{"compound": "surface-hydroxylated m-HfO2(-111) (2.3 OH_t and 2.3 OH_br per nm²)", "system": "surface Hf atom (bonded to 6 O, and to N of the adsorbate; 1.6 Å below the adsorbate-free surface's top heavy atom) beside the adsorbed product of the step (O)2Hf(NMe2)2* + H2O → (O)2Hf(NMe2)(OH)* + HNMe2 (earlier: Hf(NMe2)4 binds at O-H and loses NMe2 as HNMe2, then the grafted group loses NMe2 as HNMe2 to another O-H), coverage = 0.76/nm2", "method": "PBEsol ΔSCF on r2SCAN+rVV10 geometries", "remark": "its lab check passed, but had no case like this; its calibration, in a metal, may not carry over; the product may have lower forms; less sure for a transition metal in a compound", "Hf 4f7/2 binding energy (referenced to the vacuum level of the adsorbate-free surface, calibrated to one measured line) [eV]": 21.05}